compound	case	method	remark	result
non-crystalline SiO$_2$ of normal mass density from a bond-switching simulation	one CH4 molecule, at the transition state in the bottleneck of one simulation cell, within a ring of 10 Si and 10 O, centered 2.54 Å from the nearest atom of the unperturbed glass, shortest contact H···O 2.16 Å	r2SCAN+rVV10	the glass is a bond-switching model	highest harmonic frequency of the guest (host atoms fixed) 3250 cm⁻¹; harmonic wavenumber ν̃ of the 2nd highest guest mode in a rigid glass matrix 3200 cm⁻¹; harmonic vibrational frequency of the guest's 3rd highest mode with the glass atoms frozen 3170 cm⁻¹; 4th highest harmonic vibrational wavenumber of the guest in the rigid glass 3060 cm⁻¹; 5th highest harmonic vibrational wavenumber of the guest in the rigid glass 1580 cm⁻¹; 6th highest harmonic vibrational wavenumber of the guest in the rigid glass 1550 cm⁻¹
a-Si$_4$O$_5$N$_2$	one H2O molecule, static geometry at the minimum-energy site of one simulation cell, centre 2.3 Å from the closest atom of the guest-free glass, closest contact H···O = 1.82 Å	r2SCAN+rVV10	a learned potential made the glass; for the intact gas, which may also react with the glass	7th highest harmonic vibrational wavenumber of the guest in the rigid glass 290 cm⁻¹; 8th highest harmonic vibrational wavenumber of the guest in the rigid glass 270 cm⁻¹; 9th highest harmonic vibrational wavenumber of the guest in the rigid glass 190 cm⁻¹
carbon-doped oxide (SiCOH) with two CH3 for every three Si (amorphous Si$_{27}$C$_{18}$O$_{45}$H$_{54}$ model)	one CH4 molecule, guest stationary in the most stable position of one cell, its centre 2.68 Å from the nearest atom of the empty glass, nearest guest–host pair H–H at 2.36 Å	r2SCAN+rVV10	the glass is a bond-switching model	13th highest harmonic vibrational wavenumber of the guest in the rigid glass 120 cm⁻¹; 14th highest harmonic vibrational wavenumber of the guest in the rigid glass 100 cm⁻¹
amorphous Si$_{36}$N$_{22}$C$_{28}$H$_{54}$ (SiCN:H, [H] = 39 at.%)	one H2 molecule, TS structure at one cell's bottleneck, ring: 13 Si, 10 C, 3 N, center to nearest atom of undisturbed glass: 1.99 Å, shortest contact: H–H 2.13 Å	r2SCAN+rVV10	the glass is a bond-switching model	highest harmonic frequency of the guest (host atoms fixed) 4440 cm⁻¹; harmonic wavenumber ν̃ of the 2nd highest guest mode in a rigid glass matrix 550 cm⁻¹; harmonic vibrational frequency of the guest's 3rd highest mode with the glass atoms frozen 390 cm⁻¹; 4th highest harmonic vibrational wavenumber of the guest in the rigid glass 250 cm⁻¹